crystal & symmetry & functional & result \\
\hline
Mg5Ni3 & C2/c & DFT-r2SCAN & worst-axis ρ_0λ 18.3 ×10⁻¹⁶ Ω m² \\
SrMoNiP2 & I-4m2 & DFT-r2SCAN & reflectivity (450 nm) 36 %; reflectivity (550 nm) 44 %; reflectivity (633 nm) 45 %; reflectivity (650 nm) 46 % \\